Calculations on barium calcium molybdenum fluoride (BaCaMoF7) (P21/c) with r2SCAN+U yield a size of the Ca NMR quadrupolar coupling CQ of 1.76 MHz, a highest NQR transition frequency for Ca of 0.360 MHz, a Vzz(Mo) of -3.00 ×10²¹ V/m², a Mo-site field-gradient asymmetry parameter of 0.69, a size of the Mo NMR quadrupolar coupling CQ of 1.60 MHz and a highest NQR transition frequency for Mo of 0.445 MHz.
Calculations on molybdenum ruthenium aluminum boride (Mo2Ru5AlB2) (P4/mbm) with r2SCAN yield a size of the Al NMR quadrupolar coupling CQ of 1.24 MHz, a highest NQR transition frequency for Al of 0.371 MHz, a Vzz(B) of 0.21 ×10²¹ V/m², a B-site field-gradient asymmetry parameter of 0.71, a size of the B NMR quadrupolar coupling CQ of 0.206 MHz and a highest NQR transition frequency for B of 0.111 MHz.
With r2SCAN, we obtain for Sr2Ca2P2O (I4/mmm) a size of the O NMR quadrupolar coupling CQ of 1.63 MHz and a highest NQR transition frequency for O of 0.488 MHz.
With r2SCAN+rVV10, we obtain for CsRbSiTe2Se (C2/m) a size of the Rb NMR quadrupolar coupling CQ of 8.17 MHz, a highest NQR transition frequency for Rb of 4.26 MHz, a Vzz(Si) of -2.78 ×10²¹ V/m², a Si-site field-gradient asymmetry parameter of 0.71, a Vzz(Se) of -30.6 ×10²¹ V/m² and a Se-site field-gradient asymmetry parameter of 0.45.
With r2SCAN+rVV10, we obtain for Ba2SbS3 (Immm) a size of the Sb NMR quadrupolar coupling CQ of 368 MHz and a highest NQR transition frequency for Sb of 108 MHz.
With r2SCAN, we obtain for barium lanthanum iridium oxide (BaLaIrO6) (P312) a size of the La NMR quadrupolar coupling CQ of 64.5 MHz, a highest NQR transition frequency for La of 13.8 MHz, a Vzz(O) of 6.08 ×10²¹ V/m², an O-site field-gradient asymmetry parameter of 0.26, a size of the O NMR quadrupolar coupling CQ of 3.77 MHz and a highest NQR transition frequency for O of 1.11 MHz.
With r2SCAN, we obtain for sodium barium iron arsenide (NaBaFe4As4) (Cmmm) a size of the Ba NMR quadrupolar coupling CQ of 29.1 MHz, a highest NQR transition frequency for Ba of 14.6 MHz, a Vzz(Fe) of 3.14 ×10²¹ V/m² and a Fe-site field-gradient asymmetry parameter of 0.92.
With r2SCAN, we obtain for BaPtZn2 intermetallic (Cmcm) a size of the Zn NMR quadrupolar coupling CQ of 19.5 MHz and a highest NQR transition frequency for Zn of 5.82 MHz.
With r2SCAN, we obtain for LaMgCu2Al intermetallic (I-4m2) a size of the Mg NMR quadrupolar coupling CQ of 0.345 MHz, a highest NQR transition frequency for Mg of 0.103 MHz, a Vzz(Cu) of 3.12 ×10²¹ V/m², a Cu-site field-gradient asymmetry parameter of 0.43, a size of the Cu NMR quadrupolar coupling CQ of 16.6 MHz and a highest NQR transition frequency for Cu of 8.55 MHz.
With r2SCAN, we obtain for Rb2IF7 (C2/c) a size of the I NMR quadrupolar coupling CQ of 123 MHz and a highest NQR transition frequency for I of 34.6 MHz.
Calculations on BaSr2SbN (P4/mmm) with r2SCAN+rVV10 yield a size of the Sr NMR quadrupolar coupling CQ of 153 MHz, a highest NQR transition frequency for Sr of 25.5 MHz, a Vzz(Sb) of 8.77 ×10²¹ V/m², a Sb-site field-gradient asymmetry parameter of 0.00, a size of the Sb NMR quadrupolar coupling CQ of 115 MHz and a highest NQR transition frequency for Sb of 34.5 MHz.
With r2SCAN, we obtain for NiPdAl (P4/nmm) a size of the Pd NMR quadrupolar coupling CQ of 96.8 MHz, a highest NQR transition frequency for Pd of 29.1 MHz, a Vzz(Al) of -1.18 ×10²¹ V/m², an Al-site field-gradient asymmetry parameter of 0.00, a size of the Al NMR quadrupolar coupling CQ of 4.18 MHz and a highest NQR transition frequency for Al of 1.25 MHz.
Calculations on manganese vanadium bromide (MnV2Br6) (C2/m) with r2SCAN+U+rVV10 yield a size of the V NMR quadrupolar coupling CQ of 0.354 MHz and a highest NQR transition frequency for V of 0.075 MHz.
With r2SCAN, we obtain for BaAu6Sb2 (P4/mmm) a size of the Sb NMR quadrupolar coupling CQ of 206 MHz and a highest NQR transition frequency for Sb of 61.7 MHz.
With r2SCAN+U, we obtain for 2H-barium nickel trioxide a size of the Ni NMR quadrupolar coupling CQ of 5.84 MHz, a highest NQR transition frequency for Ni of 2.92 MHz, a Vzz(O) of -13.4 ×10²¹ V/m², an O-site field-gradient asymmetry parameter of 0.06, a size of the O NMR quadrupolar coupling CQ of 8.30 MHz and a highest NQR transition frequency for O of 2.49 MHz.
With r2SCAN, we obtain for Zr3NiRhAuAl3 (P-6) a size of the Al NMR quadrupolar coupling CQ of 2.93 MHz and a highest NQR transition frequency for Al of 0.843 MHz.